HSE06 predicts that a Ge3≡Ge• dangling bond near the GeO2/Ge(001) interface (1.5 Å into the Ge from interface 2, total charge 0, reaction: Ge• + H2O → Ge-OH + H) (remark: one path at one site in one model; the released atom ends up bonded, not free; an end point may not be fully relaxed; not checked against measurements) has an energy of the initial state relative to the neutral dangling bond alone and H2O in the gas of 0.19 eV.
r²SCAN gives a trivalent silicon defect bonded to three carbon atoms near the interface of SiO2 on the polar faces of 4H-SiC (0.8 Å into the 4H-SiC from interface 1, the Si face, (0001), of 4H-SiC against SiO2, total charge 0, reaction: Si• + H2O → Si-OH + H) (remark: one path at one site in one model; the released atom ends up bonded, not free; not checked against measurements) an energy of the initial state relative to the neutral dangling bond alone and H2O in the gas of -0.45 eV, an energy of the transition state relative to the neutral dangling bond alone and H2O in the gas of 0.74 eV and an energy of the final state relative to the neutral dangling bond alone and H2O in the gas of -1.94 eV.
RPBE gives a Si dangling bond with two Ge back bonds and one O back bond near the interface between a HfO2/SiO2 stack and Si0.75Ge0.25(001) strained to the Si lattice constant (0.4 Å into the Si0.75Ge0.25 from interface 4, the lower (001) face of Si0.75Ge0.25 against SiO2, total charge 0, reaction: Si• + H2O → Si-OH + H) (remark: one path at one site in one model; the released atom ends up bonded, not free; not checked against measurements) an energy of the initial state relative to the neutral dangling bond alone and H2O in the gas of -0.72 eV and an energy of the transition state relative to the neutral dangling bond alone and H2O in the gas of 0.98 eV.
RPBE predicts that a Ga dangling bond (backed by three N) near the interface of SiO2 on the polar faces of GaN (0.7 Å into the GaN from interface 1, the Ga face, (0001), of GaN against SiO2, total charge 0, reaction: Ga• + H2O → Ga-OH + H) (remark: one path at one site in one model; the released atom ends up bonded, not free; not checked against measurements) has an energy of the initial state relative to the neutral dangling bond alone and H2O in the gas of -0.53 eV.
HSE06 predicts that dangling bond on a silicon atom with two nitrogen and one oxygen nearest neighbors, in the vicinity of the Si4O5N2/Si(001) interface (1.9 Å into the amorphous Si4O5N2 from interface 1, total charge 0, reaction: Si• + H2O → Si-OH + H) (remark: one path at one site in one model; an end point may not be fully relaxed; the path dips below its start; not checked against measurements) has an energy of the initial state relative to the neutral dangling bond alone and H2O in the gas of -0.20 eV.
r2SCAN+rVV10 predicts that a Si dangling bond bonded to two Si atoms and one Ge atom near the SiO2/strained Si0.5Ge0.5(001) interface, Si0.5Ge0.5 at the in-plane lattice constant of Si (0.8 Å into the Si0.5Ge0.5 from interface 2, total charge 0, reaction: Si• + H2O → Si-OH + H) (remark: one path at one site in one model; the released atom ends up bonded, not free; not checked against measurements) has an energy of the initial state relative to the neutral dangling bond alone and H2O in the gas of -0.13 eV, an energy of the transition state relative to the neutral dangling bond alone and H2O in the gas of 0.91 eV and an energy of the final state relative to the neutral dangling bond alone and H2O in the gas of -0.73 eV.
r2SCAN+rVV10 predicts that a Si dangling bond back-bonded to three O atoms near the interface of SiO2 on Si0.75Ge0.25(110) strained to Si (4.3 Å into the amorphous SiO2 from interface 2, total charge 0, reaction: Si• + H2O → Si-OH + H) (remark: one path at one site in one model; an end point may not be fully relaxed; not checked against measurements) has an energy of the initial state relative to the neutral dangling bond alone and H2O in the gas of -0.33 eV, an energy of the transition state relative to the neutral dangling bond alone and H2O in the gas of -0.20 eV and an energy of the final state relative to the neutral dangling bond alone and H2O in the gas of -0.95 eV.
LC-ωPBE gives a Ge dangling bond (backed by three Ge) near the interface of Al2O3 on Ge(001) (0.6 Å into the Ge from interface 2, the lower (001) face of Ge against Al2O3, total charge 0, reaction: Ge• + H2O → Ge-OH + H) (remark: one path at one site in one model; the bonds that change differ from those named; the released atom ends up bonded, not free; not checked against measurements) an energy of the initial state relative to the neutral dangling bond alone and H2O in the gas of -0.20 eV and an energy of the transition state relative to the neutral dangling bond alone and H2O in the gas of 0.01 eV.